PBE0 gives a complex of an interstitial Li atom and N on the O site in α-quartz silica [P3_221, trigonal] (remark: the host may rearrange around N_O–Li_i(-2); some electrons of N_O–Li_i(-2) may be the host's own; the host may rearrange around Li_i(-1)) a binding energy (positive if they attract) (N_O(-1) + Li_i(-1) → N_O–Li_i(-2)) of -0.11 eV.
hybrid DFT (HSE06) predicts that a complex of S on the O site and Al on the Ga site in monoclinic gallium oxide has a binding energy (positive if they attract) (Al_Ga(0) + S_O(+2) → Al_Ga–S_O(+2)) of -0.11 eV and a binding energy (positive if they attract) (Al_Ga(0) + S_O(0) → Al_Ga–S_O(0)) of -0.18 eV.